Calculated properties

compound & space group & system & functional & remark & result \\
\hline
hexagonal ScHf$_{3}$Zr$_{2}$ & P$\bar{6}$2m, #189 & - & DFT (PBEsol) & - & formation enthalpy -0.02 eV/atom \\
monoclinic AuPdIn & C2/m, #12 & - & r2SCAN+SOC & - & cell volume per atom 17.5 A^3/atom \\
TiSnPtS6 & R3 & +1.2% biaxial strain in the (0001) plane & r2SCAN+D3(BJ) & - & a 6.198 Å; unit-cell edge length c 17.06 Å; mass density 4.862 g/cm3; mean nearest-neighbor separation 2.417 Å; d$_{min}$(S–first shell) 2.395 Å; lattice strain Δd/d$_{0}$ of the (0001) planes -1.216 % \\
tetragonal InBSb$_{2}$ & P$\bar{4}$m2, #115 & +2% [100] uniaxial strain & DFT (PBEsol) & without LO-TO splitting & top zone-centre optical mode 487 cm-1 \\
Mo3Si4 & I4/mmm & - & optPBE-vdW & - & formation enthalpy -0.31 eV/atom \\
Hf2CN & Pmmn & - & MS0 & doubtful: it includes the strain energy of another functional's geometry & formation enthalpy -1.44 eV/atom \\
tetragonal ordered Mg$_{0.25}$Hg$_{0.75}$Se & I$\bar{4}$2m, #121 & - & DFT (PBEsol) & - & bulk modulus 50 GPa \\
tetragonal Sc$_{6}$Ru$_{2}$LiAg$_{3}$ & I4mm, #107 & - & DFT (PBEsol) & - & bulk modulus 91 GPa \\